Simulation summary

Compound, System, Method, Result
bare Ir(111), "Pt atom (bonded to 6 C) of intact adsorbed Pt(MeCp)Me3, coverage 0.98 per nm²", r2SCAN on r2SCAN+rVV10 geometries, ground-state QTAIM charge of Pt 0.50 e
one Pt atom on suspended single-layer 1H-WSe2 with a pair of neighbouring V_Se in the upper face, adatom site after deposition from below, r2SCAN+rVV10, Bader partial charge of platinum -0.15 e; site-projected moment of Pt (Hirshfeld scheme) 0.00 μ_B; total spin magnetic moment 0 μ_B; nearest-neighbor Pt–Se distance 2.38 Å; nearest-neighbor Pt–W distance 2.75 Å